Calculated properties

LDA run on LiBPbO4 (space group No. 82) finished: hole mass (harmonic mean over directions) = 2.603 m_e
PBE+D3 run on SiO2 (space group P6222) (remark: doubtful) finished: hole mass (harmonic mean over directions) = 3.010 m_e